Computed values

When NbSn$_2$Se$_2$S$_4$ (space group C2/m) ((001)-plane biaxial strain: +0.75%) is calculated with HSEsol, the computed E$_{gap}$ is 0.00 eV.

When SnGe2S4Te2 (space group Cm) is calculated with r2SCAN+rVV10, the computed E$_{gap}$ is 0.00 eV.

We ran PBEsol+D3(BJ) on the La-Cu-Au-Ga compound LaCuAuGa$_2$ (space group I-4m2) and found that its computed E$_{gap}$ is 0.00 eV.

We ran HSE06+D3 on Kr (space group P63/mmc) and found that its computed E$_{gap}$ is 8.65 eV. Experimentally, Kr (solid, Fm-3m) has a band gap of 11.7 eV.

When graphite (carbon) (space group P6$_3$/mmc) (uniaxial strain ∥ [1-100]: +0.75%) is calculated with HISS, the computed E$_{gap}$ is 0.00 eV. As measured, unstrained C (graphite, P63/mmc) has a band gap of 0.0 eV (0 K).

We ran HISS+SOC on BeHg$_3$Te$_3$S (space group R3m) and found that its computed E$_{gap}$ is 1.04 eV.

When C10H14MgN4O8 (space group P-1) (-1.5% biaxial strain in the (001) plane) is calculated with HSE06+D3, the computed E$_{gap}$ is 4.80 eV.

When ordered Ge$_{1.5}$Si$_{0.5}$C (space group Cm) (pressure: 2.5 GPa) is calculated with GGA-PBEsol, the computed E$_{gap}$ is 0.00 eV.